{"compound": "Mo/o-Hf0.5Zr0.5O2/Mo stack in short circuit ((001)-oriented Pca2_1 film, (110)-oriented metal)", "system": "abrupt-interface single-domain slab with 8 cation planes, ordered cation arrangement, -1% equibiaxial strain, film lattice imposed in plane on bcc Mo, zero of polarization at cubic fluorite", "method": "TASK on r²SCAN+rVV10 geometries", "remark": "not checked against measurements", "out-of-plane E-field in the film (negative if depolarizing) [MV/cm]": 0.0}
{"compound": "the aqueous equilibrium [Sb(OH)4]⁻ + C4H6O6 ⇌ [Sb(C4H3O6)(OH)]⁻ + 3 H2O", "system": "ligand, in any protonation state: L-tartrate", "method": "ωB97M-V/SMD//B3LYP-D4 with no outer waters", "remark": "not checked against measurements, and ωB97M-V/SMD's mean absolute error on binding constants is 8.1 log units", "log K at 25 °C": 16.0, "standard reaction free energy ΔG° at 25 °C [kJ mol⁻¹]": -91.2}
{"compound": "reaction 4 RuAl(s) + RuH2(PF3)4(g) → 4 AlF3(s) + Ru2P(s) + 3 RuP(s) + H2(g)", "method": "rev-vdW-DF2", "remark": "this method missed its lab check, putting depositions too far uphill", "reaction energy from total electronic energies [eV]": -18.77, "reaction free energy ΔG(T = 200 °C, p_i = 1 bar for each gas) [eV]": -17.80, "reaction free energy ΔG(T = 300 °C, p_i = 1 bar for each gas) [eV]": -17.60, "reaction free energy ΔG(T = 400 °C, p_i = 1 bar for each gas) [eV]": -17.39}
{"compound": "H loss from NH2* to give NH* and H* on the Si-terminated (10-11) facet of hexagonal-phase MoSi2", "method": "r²SCAN+rVV10//rev-vdW-DF2", "remark": "the same calculation in rev-vdW-DF2 missed its lab check", "forward barrier E_a,fwd, referenced to the adsorbed reactant [eV]": 1.52}
{"compound": "oxygen interstitial (O_i) in a-In-Ga-Zn-O with In:Ga:Zn = 2:1:3", "system": "at a site where it rests at charge 0 as a peroxide ion, with O bonded to In at 2.16 Å, In at 2.25 Å, In at 2.29 Å, and O bonded to Zn at 2.07 Å, Zn at 2.10 Å, Fermi level at the conduction band minimum, against ½O2", "method": "HSE06", "remark": "a learned potential made the glass; not checked against measurements, and a related check on crystals missed; one site in one model", "formation energy at charge 0 [eV]": 1.00}
{"compound": "gaseous GaEt2Cl", "system": "name: chlorodiethylgallium", "method": "binary-encounter-Bethe (BEB) theory on Hartree-Fock orbitals with an ωB97M-V threshold", "remark": "not checked against measurements", "k_ion (Maxwellian electrons, k_BT = 2 eV) [m³/s]": 3.4e-16, "k_ion (Maxwellian electrons, k_BT = 3 eV) [m³/s]": 3e-15, "k_ion (Maxwellian electrons, k_BT = 5 eV) [m³/s]": 2.1e-14, "k_ion (Maxwellian electrons, k_BT = 10 eV) [m³/s]": 1.2e-13}
{"compound": "interstitially incorporated Mo in amorphous Ru50Ti50", "system": "largest-void insertion with ionic relaxation, mean of the per-site values", "method": "r2SCAN", "remark": "not checked against measurements; a learned potential made the glass", "solution energy at the transition state of the lowest-barrier hop (bulk Mo reference) [eV]": 2.14}
{"compound": "ScAl7N8", "space_group": "Cm, No. 8", "system": "chromium incorporated on the scandium sublattice, ordered phase of the alloy", "method": "HSE06", "shortest Cr–N bond length, q = -2 [Å]": 2.10, "Cr displacement from the ideal lattice site, charge state -2 [Å]": 0.20}
{"compound": "zinc-blende GaP", "space_group": "F-43m", "system": "vacancy of Ga next to a vacancy of P, charge -1, spin 1/2, about Cs symmetry, nucleus: Ga with 4 P at 2.36 to 2.38 Å, 3.71 Å from the atom with the most spin, mean of 2 alike", "method": "r²SCAN on HSE06 geometries", "remark": "this charge is never the stable one", "site spin magnetisation (Voronoi-cell integration) [electrons]": 0.008}
{"compound": "Al(CH3)3I* -> Al(CH3)3* + I* on γ-TiAl(110) with Al termination", "method": "optB88-vdW//rev-vdW-DF2", "remark": "the same calculation in rev-vdW-DF2 missed its lab check; only an estimate, as no saddle converged", "forward barrier E_a,fwd, referenced to the adsorbed reactant [eV]": 0.26}
{"compound": "SiO2", "space_group": "P3_121, No. 152", "system": "brittle cleavage parallel to the (10-11) crystallographic plane, low-quartz structure, puckered cut whose two faces mesh to a depth of 0.76 Å, O atoms topmost on each", "method": "r2SCAN", "remark": "the indices depend on the axes' setting, which may be turned 180° about c from the usual one", "elastic stiffness C′_33 (x′_3 along the plane normal) [GPa]": 88}
{"compound": "N adatom on Ru(0001) precovered with 3.9 CN per nm²", "system": "in-plane cell area 1.02 nm²", "method": "RPBE//rev-vdW-DF2", "remark": "the same calculation in rev-vdW-DF2 missed its lab check on clean surfaces", "ΔE_form (ref. NH3(g) and H2(g)) [eV]": 0.53, "change in E_ads with respect to the pristine surface (positive = less strongly bound) [eV]": 0.48}
{"compound": "H-terminated AlN(0001)-(2×2) with N adatoms", "system": "reaction In(CH3)3(g) + H* → In(CH3)2* + CH4(g) (exchange with a surface group; the molecule's C atom bonds to the surface group's H atom, and the rest of the molecule stays on the surface) at a surface N adatom, A = 1.00 nm² per surface cell", "method": "rev-vdW-DF2//r²SCAN+rVV10", "remark": "not checked against measurements; a higher saddle may lie on the way", "activation barrier relative to the adsorbed state [eV]": 1.40, "saddle-point energy relative to the separated reactants [eV]": 0.49, "reverse reaction barrier relative to the adsorbed product state [eV]": 1.47}
{"compound": "hydroxylated monoclinic ZrO2(001) with 7.5×10¹⁴ cm⁻² bridging OH groups", "system": "reaction O-H* + MoO2Cl2 → O-MoO2Cl* + HCl (first ligand exchange), A = 1.07 nm² per surface cell", "method": "r²SCAN+rVV10", "Mo-O internuclear distance across the new bond in the optimized product structure [Å]": 2.22}
{"compound": "dissociative electron capture by Pb(OH)4 in the gas phase giving Pb(OH)3 + OH⁻", "method": "PBE0-D3(BJ)//ωB97X-D3(BJ)", "remark": "not checked against measurements", "thermochemical threshold at 0 K [eV]": 0.74}
{"compound": "fluorinated α-Al2O3(0001), θ(F) = 10.2 nm⁻²", "system": "reaction Al* + 3 F* + 2 Zn(C2H5)2(g) → Al vacancy + AlF(C2H5)2(g) + 2 ZnF(C2H5)(g) at a top Al atom (originally bonded to 3 F and 3 O), reconstructed surface, 1.37 nm² cell", "method": "RPBE//r²SCAN+rVV10", "remark": "r2SCAN+rVV10 missed its lab check on which materials etch; the starting site has a lower form; the surface has many rebuilt forms, and lower ones may exist", "overall reaction energy, normalized per atom removed [eV]": 4.08}